First-principles data

Calculations on CsMn(CO$_3$)$_2$ (P$\bar{1}$, No. 2) with HSE06 hybrid DFT yield a calculated minimum vertical gap between the valence and conduction bands of 3.03 eV.